{"formula": "Lu3Au3Sb4", "sg": "I-43d, cubic", "xc": "r2SCAN", "electron density-of-states effective mass [mₑ]": 0.64, "conduction band effective density of states N_c at 300 K [cm⁻³]": 1.3e+19, "energy offset of the second conduction band from the first [eV]": 0.00, "m_h [mₑ]": 0.76, "m*_DOS,h [mₑ]": 3.7, "effective DOS N_v (T = 300 K) [cm⁻³]": 1.8e+20}
{"formula": "BaCu2", "sg": "P6/mmm", "xc": "r2SCAN", "avg. Bader charge (Ba) [e]": 1.18, "avg. Bader charge (Cu) [e]": -0.59}